CuNdLaO4 [I4mm, No. 107] was studied in DFT-r2SCAN, where its DOS near E_F (about ±0.2 eV) equals 0.747 states/eV per atom, its spin polarization around the Fermi energy equals 88.12 % and its maximum local spin moment equals 2.561 Bohr magnetons.

Within DFT-PBEsol, NiAgCu4Al2 [R3m] is found to have a DOS near E_F (about ±0.2 eV) of 0.306 states/eV per atom.

Within DFT-PBEsol, Pd3Cu3Sn2 [R-3m] (at 16 GPa) is found to have a DOS near E_F (about ±0.2 eV) of 0.279 states/eV per atom.

Within r2SCAN+rVV10, NiCoMo2 [Pmmm, No. 47] is found to have a DOS near E_F (about ±0.2 eV) of 0.699 states/eV per atom.

Within DFT (LDA), a freestanding sheet of ZrSeTe (-1% biaxial strain in its plane) is found to have a DOS near E_F (about ±0.2 eV) of 0.285 states/eV per atom, an energy relative to the unstrained structure of 1.823 meV atom⁻¹ and an average in-plane stress σ_2D (+ tensile, − compressive) of -0.614 N/m.

half-Heusler MnPdSb [F-43m] was studied in DFT-PBEsol, where its DOS near E_F (about ±0.2 eV) equals 0.275 states/eV per atom, its mean carrier speed at the Fermi energy equals 7.927 10⁵ m/s, its spin polarization around the Fermi energy equals 61.78 %, its Hill-averaged shear modulus G_H equals 25.71 GPa, its VRH Young's modulus equals 71.65 GPa and its elastic stiffness c11 equals 132.6 GPa.

Experimentally, NbO2 (tetragonal, I41/a) has a shear modulus of 97.7 GPa (298 K, Hill average from single-crystal constants, ultrasonic pulse). rutile NbO2 [P42/mnm, No. 136] was studied in DFT-PBE, where its DOS near E_F (about ±0.2 eV) equals 0.511 states/eV per atom, its Hill-averaged shear modulus G_H equals 98.44 GPa, its VRH Young's modulus equals 259.1 GPa, its elastic stiffness c11 equals 320.5 GPa, its elastic stiffness c12 equals 230.6 GPa and its elastic stiffness c13 equals 169.6 GPa.

W3Ge2Si4 [C2/m, No. 12] (+4.5% shear strain between [001] and [010]) was studied in DFT-r2SCAN, where its DOS near E_F (about ±0.2 eV) equals 0.111 states/eV per atom.

Within vdW-DF-C09, NiIrRuSi6 [P3m1, No. 156] is found to have a DOS near E_F (about ±0.2 eV) of 0.376 states/eV per atom.

NbWMo [Fmm2] (+3.6% biaxial strain in the (001) plane) was studied in DFT-PBEsol, where its DOS near E_F (about ±0.2 eV) equals 0.511 states/eV per atom, its mean carrier speed at the Fermi energy equals 7.573 10⁵ m/s, its energy relative to the unstrained structure equals 46.66 meV atom⁻¹ and its mean biaxial stress (tension positive) equals 12.25 GPa.

Within revTPSS, ThGe2 [I41/amd, No. 141] (-1.5% biaxial strain in the (001) plane) is found to have a DOS near E_F (about ±0.2 eV) of 0.467 states/eV per atom.

TiHfCN [P4/mmm, No. 123] was studied in PW91, where its DOS near E_F (about ±0.2 eV) equals 0.295 states/eV per atom and its mean carrier speed at the Fermi energy equals 6.670 10⁵ m/s.

A freestanding sheet of TiSe2 was studied in SCAN, where its DOS near E_F (about ±0.2 eV) equals 0.249 states/eV per atom.

Co2RhIr [P2/m, No. 10] was studied in DFT-r2SCAN, where its DOS near E_F (about ±0.2 eV) equals 0.959 states/eV per atom, its spin polarization around the Fermi energy equals -52.09 % and its maximum local spin moment equals 2.143 Bohr magnetons.

Within PW91, Bi-V is found to have a DOS near E_F (about ±0.2 eV) of 0.644 states/eV per atom and a mean carrier speed at the Fermi energy of 13.68 10⁵ m/s.

A freestanding sheet of SnZrSe4 (+1% uniaxial strain along a shortest lattice vector) was studied in WC, where its DOS near E_F (about ±0.2 eV) equals 0.207 states/eV per atom.

InGaNAs [Pmm2] was studied in DFT-PBE, where its DOS near E_F (about ±0.2 eV) equals 0.243 states/eV per atom and its mean carrier speed at the Fermi energy equals 5.123 10⁵ m/s.

Within PBE+U+SOC, Ti2LaCaO6 [Fm-3m, No. 225] is found to have a DOS near E_F (about ±0.2 eV) of 0.302 states/eV per atom.

Within optB88-vdW, Ga8ScSr [C2/m, No. 12] (remark: doubtful) is found to have a DOS near E_F (about ±0.2 eV) of 0.403 states/eV per atom.

Within DFT-r2SCAN, SnAl3 [Pm-3n, No. 223] (remark: doubtful) is found to have a DOS near E_F (about ±0.2 eV) of 0.556 states/eV per atom.

Within PBE+D3(BJ), NbSbBr [P3m1, No. 156] (-1% biaxial strain in the (0001) plane) is found to have a DOS near E_F (about ±0.2 eV) of 0.597 states/eV per atom, a mean carrier speed at the Fermi energy of 3.898 10⁵ m/s, an energy relative to the unstrained structure of 2.622 meV atom⁻¹ and a mean biaxial stress (tension positive) of -1.871 GPa.

Within DFT-PBE, Cu2Pt [C2/m, No. 12] (+1% biaxial strain in the (001) plane) is found to have a DOS near E_F (about ±0.2 eV) of 0.445 states/eV per atom, an energy relative to the unstrained structure of 1.832 meV atom⁻¹ and a mean biaxial stress (tension positive) of 2.441 GPa.

Within PBE+D3(BJ), PtVS4 [P2/m, No. 10] is found to have a DOS near E_F (about ±0.2 eV) of 0.426 states/eV per atom, a spin polarization around the Fermi energy of 75.50 % and a maximum local spin moment of 1.140 Bohr magnetons.

Within DFT-PBEsol, InTe-II is found to have a DOS near E_F (about ±0.2 eV) of 0.503 states/eV per atom.

AlRuAuPt [Pmmm, No. 47] (at 9 GPa) was studied in DFT-PBE, where its DOS near E_F (about ±0.2 eV) equals 0.829 states/eV per atom and its mean carrier speed at the Fermi energy equals 3.896 10⁵ m/s.

Within PW91, SrPbTi2S6 [P4/mmm] is found to have a DOS near E_F (about ±0.2 eV) of 0.296 states/eV per atom.

Within DFT-PBE, a freestanding sheet of VHfS4 (on the lattice of HfVSe4) is found to have a DOS near E_F (about ±0.2 eV) of 0.877 states/eV per atom, a maximum local spin moment of 0.004 Bohr magnetons and a spin polarization around the Fermi energy of 98.55 %.

AgMg [R-3m] was studied in LAK, where its DOS near E_F (about ±0.2 eV) equals 0.293 states/eV per atom.

NiCoMn [P3m1, No. 156] (-3% biaxial strain in the (0001) plane) was studied in DFT (LDA), where its DOS near E_F (about ±0.2 eV) equals 1.612 states/eV per atom, its mean carrier speed at the Fermi energy equals 2.683 10⁵ m/s and its maximum local spin moment equals 0.000 Bohr magnetons.

AlAgTa6 [Pm-3, No. 200] (+1.5% biaxial strain in the (001) plane) was studied in DFT (LDA), where its DOS near E_F (about ±0.2 eV) equals 1.406 states/eV per atom, its energy relative to the unstrained structure equals 8.802 meV atom⁻¹ and its mean biaxial stress (tension positive) equals 5.634 GPa.

Within DFT-PBE, PtIrGe2 [Pmc21, No. 26] is found to have a DOS near E_F (about ±0.2 eV) of 0.166 states/eV per atom.

Nb2TiCN2 [P-3m1, No. 164] was studied in r2SCAN+rVV10, where its DOS near E_F (about ±0.2 eV) equals 0.405 states/eV per atom.